DFT results

At the HSE06 (our DFT code, on a learned potential's structure, coarse mesh) level, a Σ = 5 (210) coincidence-site-lattice boundary in Cu with C occupying interstitial void 1 in a 2-fold cell shows a ΔE_seg per defect of -0.85 eV and an EGB of 0.38 J/m².

According to r2SCAN (VASP, relaxed, k points: 4), P for Si in plane 1 (site 3, with 6 Ti and 2 Si as neighbours) at a contact of amorphous Ti0.50Si0.50 on Si, sample 11 has a segregation energy ΔE_seg vs. bulk of -0.96 eV, a ΔΦBn of -0.029 eV and a V_doped − V_undoped of 1.04 Å3.

At the a tunnelling model on HSE06 + spin-orbit coupling level, Sb substituting for Si in the amorphous Ti0.50(Si,Ge)0.50 contact film on Si0.5Ge0.5 (site 22 with 7 Ti, 1 Ge and 1 Si neighbors, wide sample 4) shows a log₁₀(ρc in Ω·cm²) of -8.81.

At the HSE level, H hopping along O-Si⁴⁺-O at a Si(001)/SiO2 interface, model B (around 30: Si-O-Si 153° and 157°) at +1.0% strain shows a formation energy (reference: atom in c-Si) of 0.36 eV, a reaction energy of the hop of 0.03 eV and a diffusion barrier of 0.97 eV.

According to ωB97M-V (PySCF, basis: jul-cc-pV(5+d)Z), H2FSi-OCH3 has a reaction energy with an F atom of -1.729 eV.

At the HSE06 + spin-orbit coupling level, the boron dopant replacing germanium at site 3 of atomic plane 3 (coordinated by 2 Ge and 2 Si) at the interface between Si0.5Ge0.5 and amorphous Ti0.50(Si,Ge)0.50, sample 3 shows a segregation energy ΔE_seg vs. bulk of -0.41 eV and a ΔΦBn of 0.439 eV.

At the r²SCAN level, P for Si in the film (site 3, with 3 Ti, 1 Ge and 2 Si as neighbours) at a contact of amorphous Ti0.50(Si,Ge)0.50 on Si0.5Ge0.5, sample 17 shows a V_doped − V_undoped of -2.34 Å3, a residual energy after dopant removal of 0.00048 eV and an absolute value of the volume change that persists after the dopant is removed of 0.31 Å3.

According to r2SCAN (VASP, on a learned potential's structure, mesh: 2), B migration in the +1 charge state along Si³⁺–O–Si³⁺ at the Si(110)/SiO2 interface (model E, across site 21, Si–O–Si angle 139°) has a diffusion barrier of 1.52 eV.

According to r2SCAN (our DFT code, on a learned potential's structure, mesh ang: 32), the Mo Σ3(112) grain boundary has an EGB of 0.71 J/m².

At the r2SCAN (our DFT code, on a learned potential's structure, grain ang: 18, mesh ang: 45, relaxed ang: 11) level, a Σ9(114) grain boundary in W with B at interstitial site 1 shows a ΔE_seg per defect of -4.05 eV and an EGB of -0.37 J/m².

At the r²SCAN level, P-doped a-Co0.50Si0.50/Si contact sample 1 (dopant on Si site 1, layer 1, coordination: 3 Co + 2 Si) shows a V_doped − V_undoped of -1.36 Å3, a residual energy after dopant removal of 0.0012 eV and an absolute value of the volume change that persists after the dopant is removed of 0.067 Å3.

According to r²SCAN, Ir Σ11(113) with B_i at GB site 1 has an excess volume ΔV/A of 0.515 Å and a specific GB resistivity γ of 0.436 fΩ m².

According to the mean of r2SCAN and BEEF-vdW, chemisorbed oxygen on two monolayers of Pt on Pd(111) at +4% strain has a differential O adsorption energy from 1/2 to 1 ML of -0.01 eV and a ΔE for exchanging the top two layers in the presence of oxygen of 0.00 eV/atom.

According to r2SCAN (our DFT code, on VASP's structure), Se for Si in plane 1 (site 1, with 4 Si as neighbours) at a contact of amorphous Ni0.50Si0.50 on Si, sample 3 has a segregation energy ΔE_seg vs. bulk of -1.54 eV and a ΔΦBn of -0.643 eV.

At the a tunnelling model on HSE06 + spin-orbit coupling level, Sb for Si in plane 5 (site 8, with 4 Si as neighbours) at a contact of amorphous Ti0.50Si0.50 on Si, wide sample 1 shows a log₁₀(ρc in Ω·cm²) of -9.46.

At the the mean of r2SCAN and BEEF-vdW level, oxygen on +3.5%-strained Cu_ML/Rh(111) shows a differential O adsorption energy from 1/2 to 1 ML of 0.32 eV and a ΔE for exchanging the top two layers in the presence of oxygen of 0.078 eV/atom.

According to HSE06 (VASP, on a learned potential's structure, mesh: 2), Si(110)/SiO2 interfacial Se hopping (path Ge–Si¹⁺–O, Ge replacing Si⁰, model C, entry 45, r(Si–Si) = 2.39 Å, θ(Si–O–Si) = 141°) has a formation energy (reference: atom in c-Si) of 0.11 eV.

At the kinetic Monte Carlo on r2SCAN (VASP) level, O_ads on Ti(0001) (O2 dose 172 L, dosing temperature 400 K) shows an oxygen coverage θO of 0.92 ML.

At the HSE06 (our DFT code, on a learned potential's structure, mesh ang: 32) level, a Σ5(310) molybdenum grain boundary with carbon segregated to both interstitial site 1 and the compressed substitutional site, and oxygen to interstitial site 2 shows a ΔE_seg per defect of -2.06 eV.

According to HSE, the Si diffusion step via Si(0)–Si(2+)–O at the Si(001)–SiO2 interface with roughness (entry 18, with Si–Si distance 2.34 Å and Si–O–Si angle 140°) has a formation energy (reference: atom in c-Si) of 3.94 eV.

According to HSE06 (VASP, unrelaxed), substitutional Ga on Si site 5 (2 Ti and 3 Si neighbours) in plane 1 of the a-Ti0.50Si0.50/Si contact (wide sample 9) has a segregation energy ΔE_seg vs. bulk of -1.29 eV and a ΔΦBn of 0.088 eV.

At the HSE06 (VASP, on a learned potential's structure, coarse mesh) level, a Σ27(552) grain boundary in Mo with C in hole 2 and S for its tight atom shows a ΔE_seg per defect of -2.66 eV.

According to the mean of r2SCAN and BEEF-vdW, oxygen on a monolayer of Tc on Ir(111) at +4.5% strain has an adsorption energy of atomic oxygen at 1/4 monolayer coverage of -4.02 eV, an incremental adsorption energy of O from 1/4 to 1/2 ML coverage of -3.65 eV, a differential O adsorption energy from 1/2 to 1 ML of -3.17 eV, a change in work function at a coverage of 1/4 monolayer of 0.02 eV, a ν⊥(O) at 1/4 ML of 462 cm^-1 and a ΔE for exchanging the top two layers in the presence of oxygen of 0.36 eV/atom.

According to HSE06 (CP2K, on relaxed structures, mesh: 1), the O jump along the O–Si(4+)–O linkage around site 16 (∠Si–O–Si = 143° and 152°) in Si(001)–SiO2 interface model B strained by +2.0% and carrying a charge of +1 has a reaction energy of the hop of 0.170 eV.